## H-passivated Si(111) (one H per top-layer Si) after substitution of Cl for H at 5.2 nm⁻², recoil ejection of Cl from the surface, PKA: outermost Cl with 1 Cl–Si bond to the surface, direction: outward normal, cell: 1.15 nm², temperature: 0 K
PBEsol on r2SCAN geometries results
remark: the same calculation in r2SCAN missed its lab check on differences between elements' cohesive energies
frozen-atom removal energy (to take neutral Cl far away with every atom frozen): 4.35 eV